Computed values

With ωB97M-V//r2SCAN+rVV10, we obtain for the reaction Hf(NMe2)4 → Hf(NMe2)3* + NMe2* (dissociative adsorption) on bare β-Si3N4(0001) (1.50 nm² cell) (remark: r2SCAN+rVV10 missed its lab check on barriers; a higher saddle may lie on the way; other bonds change too; the saddle may be that of another motion) a reverse barrier of 0.48 eV. With r²SCAN, we obtain for regular network O atom close to the interface in model 2 of amorphous SiO2 on amorphous InGaZnO4 (0.5 Å into the amorphous SiO2 from interface 2, total charge +1, reaction: O-H → H on another O, sought towards the channel's middle) (remark: one path at one site in one model; not checked against measurements) a reverse barrier of 0.10 eV. Calculations on the ligand transfer F* + HI → I* + HF, which hands I to a top Ga atom (originally bonded to 3 F and 2 O) on fluorinated β-Ga2O3(010), θ(F) = 11.6 nm⁻² (1.37 nm² cell) with r2SCAN+rVV10 (remark: this method missed its lab check on barriers; a higher saddle may lie on the way; the saddle covers only a later part of the step; the saddle covers only part of the step; the saddle may be that of another motion; the surface is metastable, as it has a lower form) yield a reverse barrier (from the adsorbed products) of 0.51 eV. With r2SCAN+rVV10, we obtain for the etch step (*O)3Si(OH) + HCl(g) + H2O(g) → (*O)3SiCl + H2O(g) + H2O(g) (HCl replacing OH, with H2O as the proton's relay) on hydroxylated α-cristobalite SiO2(101) with 4.9 single silanols per nm² (1.63 nm² cell) (remark: this method missed its lab check on barriers; a higher saddle may lie on the way; the saddle covers only a later part of the step; the saddle covers only part of the step) a reverse barrier (from the adsorbed products) of 0.34 eV.